DFT results

crystal; space group; functional; direct-transition absorption onset at α = 10 × 10⁴ cm⁻¹ [eV]; absorption coefficient at 589 nm from direct transitions [per μm]; photovoltaic efficiency limit of a 0.5 μm film from direct optical transitions [%]
double perovskite Ba2LuSbO6; -; r²SCAN shifted to the HSE06 gap; 6.50; 0.00; 0.0
Cs2SrPbCl6; Fm-3m, no. 225; r²SCAN+rVV10 shifted to the HSE06 gap; 5.52; 0.00; 0.0
Fr3RhF6; Fm-3m, no. 225; r²SCAN shifted to the HSE06 gap; 7.73; 0.00; 0.0
Rb2LaPuO6; Fm-3m, no. 225; r²SCAN shifted to the HSE06 gap; 3.47; 0.00; 1.8